Q: What does r²SCAN give for interstitial Ge near the interface of HfO2/SiO2 on Si0.75Ge0.25(001) strained to Si (7.0 Å into the Si0.75Ge0.25 from interface 4, the lower (001) face of Si0.75Ge0.25 against SiO2, bonded to 2 Ge + 4 Si at charge +2, bonded to 3 Si at charge -2) (remark: one site in one model; a metastable level in HSE06; the same calculation in HSE06 missed its lab check)?
A: The thermodynamic charge transition level ε(+2/+1) referenced to the Si0.75Ge0.25 valence band maximum is 0.31 eV.

Task: estimate the PBEsol result for the band of the W-O stretch of O bonded to Mo and three W (mixed with the Mo-O stretch of O bonded to Mo and three W; the highest in wavenumber of 3 such; one mode per cell) at the reacting site after the step MoO2Cl* → MoO2* + Cl* (earlier: MoO2Cl2 dissociates at its bond to Cl) on clean W(110) (1.1 nm² supercell) (remark: other bonds also changed, which the equation doesn't show; the product may have lower forms).
Answer: mean bond length ⟨r⟩ of the stretching bonds 2.112 Å

Q: What does harmonic transition-state theory on optB88-vdW//rev-vdW-DF2 give for the loss of H from Rh(acac)(CO)2* to give Rh(CH3C(O)CHC(CH2)O)(CO)2* and H* on Rh(111) precovered by Al at 11.4 per nm² (1.57 nm² cell, acac: acetylacetonate) (remark: the same calculation in rev-vdW-DF2 missed its lab check on clean surfaces' barriers; the surface itself rearranges; a bond is so stretched that an adsorbate may be little more than its pieces; it may split as it lands; the layer has a lower arrangement that the search missed; the search may have missed a lower arrangement of the layer; may be too fast, as any rise to the separated fragments isn't counted; further bonds break past the saddle)?
A: The log10 of the forward rate coefficient in s⁻¹ at 200 °C is 0.8, the log10 of the forward rate coefficient in s⁻¹ at 300 °C is 3.0 and the log10 of the forward rate coefficient in s⁻¹ at 400 °C is 4.5.

Task: estimate the r²SCAN+rVV10 result for an isolated slab with 8 metal-atom layers built from bulk ferroelectric Pca21 HfO2 in the (011) orientation (polar axis: c, biaxial strain: -3%, adsorbates per 35 Å² cell: 1 OH⁻ (positive face) + 1 H⁺ (negative face)) (remark: not checked against measurements; the bare film is only metastable; it may have no barrier to the lower form; only metastable).
Answer: H2O adsorption energy per pair of charges placed on the faces, relative to the clean slab (negative if exothermic) -4.661 eV

Task: estimate the HSE06 on r²SCAN geometries result for InAlP2 (P-4m2) with Sn on 12.5% of the In sites (1.4×10²¹ cm⁻³) (ordered alloy, periodic array of neutral dopants, at the undoped r2SCAN lattice, no spin-orbit coupling) (remark: not checked against measurements; unreliable, as the coarse k-mesh may polarize the carriers falsely).
Answer: minority-spin VBM minus majority-spin VBM 0.026 eV and spin splitting at the bottom of the conduction band (E_minority − E_majority) 0.063 eV

Q: What does r²SCAN ΔSCF on r²SCAN+rVV10 geometries give for an O atom (in C4H9O; bonded to C, and to Si of the surface) of reacted tBuOH (split into C4H9O (on Si) and H (on Ge)) on hydrogen-passivated Si0.5Ge0.5(100)-2×1 surface (one H on each dimer atom) (adsorption density 0.82 nm⁻²) (remark: one random arrangement of the alloy; other products may be lower)?
A: The O 1s BE (vs. E_vac of the adsorbate-free surface, one-point calibration to experiment) is 536.12 eV.

Q: What does LAK on r²SCAN geometries give for an O atom (bonded to 4 In; 3.49 Å from the defect) at an O vacancy holding one H (charge +1; as H on metal; the missing O was bonded to 3 In and 1 Zn; nearest metals In at 2.1 Å, In at 2.2 Å, In at 2.6 Å, Zn at 3.3 Å and In at 3.4 Å) in amorphous In-Zn oxide (In:Zn = 5:1) (remark: such values missed their lab check; a learned potential made the glass)?
A: The ¹⁷O C_Q is 1.66 MHz.

Task: estimate the r²SCAN+rVV10//rev-vdW-DF2 result for CCCC* dissociation into CCC* and C* on the Al/Ru-terminated RuAl(110) surface (remark: not checked against measurements; the slab's lower magnetic state isn't used).
Answer: reaction energy relative to isolated adsorbed species, without coadsorbate interactions -0.18 eV

Q: What does TASK give for an O vacancy with added 2 H near the interface of amorphous Al2O3 on β-Ga2O3(-201) (0.7 Å into the amorphous Al2O3 from interface 2) (remark: one site in one model; a metastable level in HSE06; the passivant doesn't stay bonded at the defect; its depth differs with its charge; the same calculation in HSE06 missed its lab check)?
A: The E(+4/+3) − E_V(β-Ga2O3) is 3.05 eV and the E(+3/+2) − E_V(β-Ga2O3) is 1.32 eV.

Task: estimate the r²SCAN+rVV10//rev-vdW-DF2 result for P atom adsorbed on the Pt(111) surface (remark: the same calculation in rev-vdW-DF2 missed its lab check).
Answer: formation energy (reference species: PH3(g), H2(g)) -2.55 eV

Q: What does r²SCAN give for a Ga atom (bonded to 4 O; 2.96 Å from the defect) at an O vacancy (charge +2; the missing O was bonded to 2 In and 1 Ga; nearest metals In at 1.4 Å, In at 2.5 Å, Zn at 2.9 Å, Ga at 3.0 Å and Zn at 3.3 Å) in amorphous In-Ga-Zn oxide (In:Ga:Zn = 5:1:3) (remark: not checked against measurements; a learned potential made the glass; includes a lasting rearrangement of the glass; without the cell's charged background, about 0.2 eV higher per unit of positive charge; with the core hole its sign may differ)?
A: The initial-state Ga 1s core-level binding energy shift relative to the Ga average in the defect-free film is 0.18 eV and the defect-induced initial-state shift in the Ga 1s binding energy of the same atom is 0.03 eV.

Task: estimate the CCSD(T)//ωB97X-D3(BJ) result for gaseous AlCl3(thf) (name: trichloro(tetrahydrofuran)aluminium) (remark: not checked against measurements; the ion is at best metastable).
Answer: anion VDE (anion is a weakly bound complex of fragments) 2.85 eV